Computed values

At the PBEsol, quasi-harmonic to first order level, K2NiF4-type CaNdAlO4 (I4mm) shows a mean linear thermal expansion at 300 K by PBEsol of 11.7 10⁻⁶/K, a mean linear thermal expansion from 300 to 1000 K by PBEsol of 13.2 10⁻⁶/K and a mean Grüneisen parameter at 300 K by PBEsol of 2.10.
According to GGA-PBEsol, RuBe2Al (Fm-3m) has a calculated band gap of 0.00 eV.